Within DFT (PBEsol), tetragonal In₂AsN in P4/mmm (pressurized to 4 GPa) is found to have a lowest zone-center optical phonon frequency (negative if imaginary) of -158.8 cm⁻¹.